Simulation summary

rock-salt carborundum by PBE+D3(BJ) (remark: doubtful: it includes the strain energy of another functional's geometry) -> relative total energy (R3m phase taken as zero) 694.6 meV/atom
ordered Hf0.25Ti0.75O2 in Cmmm, orthorhombic, uniaxial strain ∥ [100]: +2% by DFT-PBE -> atomic volume 11.3 Å3/atom